Simulation summary

Crystal  System  Theory  Remark  Bader charge of Ti (ground state) [e]  Bader charge of Ti (with the core hole, counting its charge) [e]
bare TiN(100) surface  surface Ti atom (bonded to 5 N, and to Co of the adsorbate; 0.1 Å below the adsorbate-free surface's top heavy atom) beside intact adsorbed CoCp(CO)2, adsorption density 0.86 nm⁻²  r²SCAN on r²SCAN+rVV10 geometries  partly dissociated, with a bond stretched by over 18%  1.82  1.45